formula & case & theory & remark & segregation energy from a substitutional site in bulk Al3Sc (negative if bound) (most stable site) [eV] \\
\hline
Sc replacing Al at the Σ11(113)[11̄0] symmetric tilt GB of L1_2-Al₃Sc & antisite coverage of 1 atom per 1.11 nm² & DFT-PBEsol & not checked against measurements & -0.52 \\